DFT results

Within DFT (PBE), zirconium on the niobium site in rhombohedral LiNbO3 [R3c] (1 in 8) is found to have a unit-cell parameter a of 5.204 Å, a unit cell dimension c of 14.08 Å, an average nearest-neighbor distance at the 3-coordinate dopant site of 2.048 Å and a relative change in mean atomic volume of 1.271 %.
Within r2SCAN meta-GGA, C [Fd-3m] is found to have a unit-cell parameter a of 3.563 Å, a density of 3.527 g/cm3, an average nearest-neighbor distance of 1.543 Å and an average distance from C to its 4 nearest neighbors of 1.543 Å. In the lab, C (Fd-3m) shows a = 3.56 Å (diamond) and a density of 3.5 g/cm³ (diamond, CVD).